Simulation summary

Calculations on the tin–cesium neutral-atom pair in isolation (lowest state found, impact parameter b = 0, vs. E$_{cm}$) with scalar-relativistic MP2 (remark: not checked against measurements) yield a distance of closest approach (at 1000 eV) of 0.745 Å and a distance of closest approach (at 3000 eV) of 0.535 Å.
Calculations on a vacancy of B in BN (F-43m) (charge 0, spin 3/2, about Td symmetry, nucleus: B with 4 N at 1.56 Å, 2.88 Å from the atom with the most spin, mean of 12 alike) with hybrid DFT (HSE06) (remark: in a test radical the isotropic part was over 25% off the all-electron value) yield a principal ¹¹B hyperfine value (smallest in size) of -0.11 MHz, a principal ¹¹B hyperfine value (middle in size) of -0.99 MHz, a principal ¹¹B hyperfine value (largest in size) of -1.08 MHz and a core-polarization part of the isotropic ¹¹B hyperfine coupling of 0.08 MHz.
With transition-state theory on optB88-vdW//r2SCAN+rVV10, we obtain for the reaction Mo(cht)(CO)3 → Mo(cht)(CO)2* + CO (Mo(cht)(CO)3 = tricarbonyl(cycloheptatriene)molybdenum) on Cu$_2$O(100) with 5.6 bridging OH per 100 Å² (model for the native oxide on copper) (cell footprint 1.43 nm², gas pressure set to 10 Pa) (remark: r2SCAN+rVV10 missed its lab check on sticking probabilities) a log10 of the net rate per site in s⁻¹, ignoring competing reactions (150 °C) of -8.1, a log10 of the net rate per site in s⁻¹, ignoring competing reactions (250 °C) of -6.9, a log10 of the net rate per site in s⁻¹, ignoring competing reactions (350 °C) of -6.1 and a log10 of the net rate per site in s⁻¹, ignoring competing reactions (450 °C) of -5.5.
With RPBE on r2SCAN+rVV10 geometries, we obtain for Re single atom on defective free-standing 1H-WSe$_2$ monolayer with one missing W atom (remark: the same calculation in r2SCAN+rVV10 missed its lab check) an energy relative to an adatom on the pristine sheet (at its deepest site) of -10.55 eV.
Calculations on a W atom (bonded to 1 H at 2.02 Å, 1 O at 2.05 Å and 8 W at 2.62 to 3.43 Å; bonded to the added H; in the electrode's outer plane that the polarization points towards) at H on O's site (1.1 Å outside the electrode's outer plane that the polarization points towards) in a stack of W(001)/o-Hf$_{0.5}$Zr$_{0.5}$O$_2$/W(001) heterostructure with excess O at an areal density of 6.0 nm⁻² with PBEsol ΔSCF on r2SCAN geometries (remark: atoms' shifts narrowly missed their lab check; one small model of the interface; the stack has a lower, rebuilt form; includes a wider rearrangement of the stack) yield a core-level W 4f7/2 binding energy (from the Fermi level, calibrated to one measured line) of 31.22 eV, a core-level W 4f binding-energy shift (relative to the mean line inside the electrode without the defect) of 0.17 eV, an initial-state part of the W 4f shift (relative to the mean line inside the electrode without the defect) of 0.39 eV and a final-state (screening) part of the W 4f shift (relative to the mean line inside the electrode without the defect) of -0.22 eV.
Calculations on the reaction O-H* + Ru(dmbd)(CO)3 → O-Ru(CO)3(dmbd·H)* (Ru(dmbd)(CO)3 = tricarbonyl(2,3-dimethylbutadiene)ruthenium) at a full inhibitor layer of (dimethylamino)trimethylsilane (bound by SiMe3(NMe2) + H* → SiC3H9* + C2H7N; 0.7 per nm²) on methylated a-SiO$_2$ (SiOCH model) with 2.8 Si-CH$_3$ and 1.4 OH per nm² (surface cell area 1.45 nm²) with r2SCAN+rVV10 (remark: not checked against measurements; one patch of a glass that a learned potential made; the slab may have a lower form) yield a reaction energy (from the separated reactants to the adsorbed products) of 0.13 eV.
Calculations on adsorbed CH$_3$CHCH$_2$ on silicon-terminated MoSi$_2$(10$\bar{1}$1) (hexagonal polymorph) with rev-vdW-DF2 yield a zero-point energy change on adsorption of 0.06 eV, a net Bader charge on the adsorbate of -1.13 e, a work function change on adsorption (one adsorbate per 1.07 nm²) of -0.54 eV and a highest harmonic wavenumber of the adsorbate of 2992 cm-1.
With ωB97M-V//ωB97X-D3(BJ), we obtain for gaseous MoO2(acac)2 (name: bis(acetylacetonato)dioxomolybdenum) (remark: not checked against measurements) a vertical ionization energy of 8.81 eV, an adiabatic ionization energy of 8.11 eV, a vertical electron affinity of 0.60 eV, an adiabatic electron affinity of 1.36 eV and an anion vertical detachment energy of 1.99 eV.
Calculations on CH$_3$C(C)C(C)CH$_2$* → CH$_2$C(C)C(C)CH$_2$* + H* on Ru(10$\bar{1}$5) with r2SCAN+rVV10//rev-vdW-DF2 (remark: not checked against measurements) yield a reaction energy (each species adsorbed separately) of -0.23 eV.
With ωB97X-D3(BJ), we obtain for gaseous 1,3-C4F6⁺ (doublet, cation of: hexafluoro-1,3-butadiene) a zero-point energy of 1.108 eV.
Calculations on a Ga atom (neighbours O at 1.90, 1.91, 1.95 and 1.97 Å; H at 1.67 Å; nearest metal Zn at 2.88 Å; 1.67 Å from the defect) at interstitial H (charge -1; as H on metal; nearest metals Ga at 1.7 Å, Zn at 1.7 Å, In at 3.0 Å, Ga at 3.0 Å and In at 3.2 Å) in a-InGaZnO (In:Ga:Zn = 2:2:1) with HSE06 ΔSCF on r2SCAN geometries (remark: not checked against measurements; a learned potential made the glass; usually not the lowest form at this charge; includes a lasting rearrangement of the glass; without the cell's charged background, about 0.2 eV higher per unit of positive charge) yield a core-level Ga 2p binding-energy shift (relative to its element's mean in the defect-free film) of -0.17 eV.
Calculations on ZrO$_2$ (T phase, P42/nmc symmetry) (coherent with the (001) plane of the polar phase at 0% biaxial strain, in its own most stable orientation) with DFT-LDA (remark: not checked against measurements) yield a shortest edge of the pseudocubic cell of 5.016 Å, a middle edge of the pseudocubic cell of 5.022 Å and a longest edge of the pseudocubic cell of 5.213 Å.